Simulation summary

harmonic transition-state theory on optB88-vdW//rev-vdW-DF2 run on SiH3OC(CH3)(CHC(CH3)(O))* → SiH2OC(CH3)(CHC(CH3)(O))* + H* on Ni/Si-terminated NiSi(111) (remark: the same calculation in rev-vdW-DF2 missed its lab check on barriers; the barrier may be too low, as DFT didn't follow the whole path) finished: log10 of the backward rate constant in s⁻¹ (300 °C, per site at unit coverages) = 2.8, log10 of the reaction probability per collision from the gas (300 °C) = 0.0
harmonic transition-state theory on RPBE//rev-vdW-DF2 run on the reaction HCl* → Cl* + H* on Si/Ti-terminated C54-TiSi2(131) (axes a < b < c) (remark: probably too high; no saddle, as the path falls straight to the products; a reactant or product has no intact minimum) finished: log10 of the backward rate constant in s⁻¹ (300 °C, per site at unit coverages) = 1.2
harmonic transition-state theory on rev-vdW-DF2 run on SiI3CH3* → SiI2CH3* + I* on the Si-terminated TaSi2(10-12) surface (remark: this method missed its lab check on barriers; the surface itself rearranges) finished: log10 of the backward rate constant in s⁻¹ (300 °C, per site at unit coverages) = -3.2
harmonic transition-state theory on RPBE//rev-vdW-DF2 run on reaction NH2* → NH* + H* on Ru(0001) precovered with 9.8 NH per nm², surface cell area 1.02 nm² (remark: the barrier may be too high, as the path starts above the reactants' lowest state) finished: log10 of the backward rate constant in s⁻¹ (300 °C, per site at unit coverages) = 4.4
harmonic transition-state theory on r²SCAN+rVV10//rev-vdW-DF2 run on surface reaction Al(CH3)3Br_ads → Al(CH3)2Br_ads + CH3_ads on Al3Ti(110), Al termination (remark: the same calculation in rev-vdW-DF2 missed its lab check on barriers; an adsorbate has partly split; only an estimate, as no saddle converged; further bonds break past the saddle) finished: log10 of the backward rate constant in s⁻¹ (300 °C, per site at unit coverages) = 5.9
harmonic transition-state theory on r²SCAN+rVV10//rev-vdW-DF2 run on step HF* + O* → OH* + F* on the (111) facet of Mo (remark: the same calculation in rev-vdW-DF2 missed its lab check on barriers; a lower minimum than the products' lies just after the saddle) finished: log10 of the backward rate constant in s⁻¹ (300 °C, per site at unit coverages) = 3.0
harmonic transition-state theory on rev-vdW-DF2 run on the reaction H2O* + O* → 2 OH* on Rh(211) (remark: this method missed its lab check on barriers; the barrier may be too low, as DFT didn't follow the whole path) finished: log10 of the backward rate constant in s⁻¹ (300 °C, per site at unit coverages) = 7.4
harmonic transition-state theory on RPBE//rev-vdW-DF2 run on the reaction SiH3CH3* → SiH2CH3* + H* on Si-terminated IrSi(011) (axes b < a < c) (remark: the saddle has no imaginary mode on a rigid slab; it probably has a faster way to split; the saddle is mainly another motion than the bond's breaking) finished: log10 of the backward rate constant in s⁻¹ (300 °C, per site at unit coverages) = 1.6, log10 of the reaction probability per collision from the gas (300 °C) = -5.2
harmonic transition-state theory on rev-vdW-DF2 run on the reaction Al(CH3)2Cl2* → Al(CH3)Cl2* + CH3* on Al/Co-terminated CoAl(110) (remark: this method missed its lab check on barriers; the barrier may be too low, as DFT didn't follow the whole path; no saddle, as the path falls straight to the products) finished: log10 of the backward rate constant in s⁻¹ (300 °C, per site at unit coverages) = 9.5
harmonic transition-state theory on RPBE//rev-vdW-DF2 run on the reaction Al(CH3CH(CH2)CH3)2Cl* → Al(CH3CH(CH2)CH3)2* + Cl* on Al-terminated Al3Ta(110) finished: log10 of the backward rate constant in s⁻¹ (300 °C, per site at unit coverages) = 11.4, log10 of the reaction probability per collision from the gas (300 °C) = -7.2
harmonic transition-state theory on rev-vdW-DF2 run on elementary step WOF4(ads) + Si(ads) → WOF3(ads) + SiF(ads) on tetragonal WSi2(112) with Si termination (remark: this method missed its lab check on barriers; the surface itself rearranges) finished: log10 of the backward rate constant in s⁻¹ (300 °C, per site at unit coverages) = -4.9
harmonic transition-state theory on RPBE//rev-vdW-DF2 run on the reaction Ir(EtCp)(cod)* → Ir(EtCp)* + cod* on Al/Ir-terminated IrAl(110), cod: 1,5-cyclooctadiene (remark: the path may rise further; only an estimate, as no saddle converged) finished: log10 of the backward rate constant in s⁻¹ (300 °C, per site at unit coverages) = -11.5, log10 of the reaction probability per collision from the gas (300 °C) = -25.6
harmonic transition-state theory on r²SCAN+rVV10//rev-vdW-DF2 run on elementary step Co(CH2CCH2)(CO)2* + * → Co(CO)2* + CH2CCH2* on Co(0001) (remark: the same calculation in rev-vdW-DF2 missed its lab check on barriers; the program warned about an electronic state; its magnetic state may differ from rev-vdW-DF2's) finished: log10 of the backward rate constant in s⁻¹ (300 °C, per site at unit coverages) = 11.3
harmonic transition-state theory on rev-vdW-DF2 run on the reaction RuCl4* + AlCl3* → AlCl4* + RuCl3* on Al-terminated RuAl(100) (remark: this method missed its lab check on barriers; a bond is so stretched that an adsorbate may be little more than its pieces; close to its periodic image, so may depend on the cell's size) finished: log10 of the backward rate constant in s⁻¹ (300 °C, per site at unit coverages) = 0.0
harmonic transition-state theory on RPBE//rev-vdW-DF2 run on the reaction Mo(NH3)Br* → Mo(NH2)Br* + H* on Mo/N-terminated β-Mo2N(001) (remark: the program warned about an electronic state) finished: log10 of the backward rate constant in s⁻¹ (300 °C, per site at unit coverages) = -1.6
harmonic transition-state theory on rev-vdW-DF2 run on dissociation step C2(a) → 2 C(a) on CoSi2(111) with an outermost Si layer (remark: this method missed its lab check on barriers; the surface itself rearranges; the saddle has no imaginary mode on a rigid slab; the barrier may be too low, as DFT didn't follow the whole path) finished: log10 of the backward rate constant in s⁻¹ (300 °C, per site at unit coverages) = 7.7
harmonic transition-state theory on RPBE//rev-vdW-DF2 run on BH2OCH(CH2N(CH3)2)(CH3)* → dmap* + BH2* on Cu(111), dmap: 1-dimethylamino-2-propoxide finished: log10 of the backward rate constant in s⁻¹ (300 °C, per site at unit coverages) = 9.2, log10 of the reaction probability per collision from the gas (300 °C) = -24.3
harmonic transition-state theory on RPBE//rev-vdW-DF2 run on surface reaction Al(CH3)3F* + TiF3* → Al(CH3)2F* + Ti(CH3)F3* on the Al-terminated γ-TiAl(110) surface finished: log10 of the backward rate constant in s⁻¹ (300 °C, per site at unit coverages) = 1.4
harmonic transition-state theory on r²SCAN+rVV10//rev-vdW-DF2 run on elementary step *NiCl2 + *Al → *AlCl + *NiCl on the Al–Ni-terminated (110) surface of NiAl (remark: the same calculation in rev-vdW-DF2 missed its lab check on barriers; a lower minimum than the products' lies just after the saddle) finished: log10 of the backward rate constant in s⁻¹ (300 °C, per site at unit coverages) = 2.5
harmonic transition-state theory on r²SCAN+rVV10//rev-vdW-DF2 run on reaction Ti(CH3CH(CH3)O)2N* + H* → Ti(CH3CH(CH3)O)N* + CH3CH(CH3)OH* on N/Ti-terminated TiN(100) (remark: the same calculation in rev-vdW-DF2 missed its lab check on barriers; the saddle is only one stage's, and another may be higher; a lower minimum than the products' lies just after the saddle; DFT didn't follow the whole path) finished: log10 of the backward rate constant in s⁻¹ (300 °C, per site at unit coverages) = 10.8
harmonic transition-state theory on rev-vdW-DF2 run on reaction Cu(CH3C(O)CHC(CH2)O)(P(CH3)3)* → Cu(P(CH3)3)* + CH3C(O)CHC(CH2)O* on Al-terminated θ-CuAl2(001) (remark: this method missed its lab check on barriers; no saddle was found on the path; a reactant or product has no intact minimum) finished: log10 of the backward rate constant in s⁻¹ (300 °C, per site at unit coverages) = 3.0
harmonic transition-state theory on r²SCAN+rVV10//rev-vdW-DF2 run on CCCC* dissociation to CCC* and C* over Si-terminated tetragonal MoSi2 (112) (remark: the same calculation in rev-vdW-DF2 missed its lab check on barriers; the surface itself rearranges) finished: log10 of the backward rate constant in s⁻¹ (300 °C, per site at unit coverages) = 0.2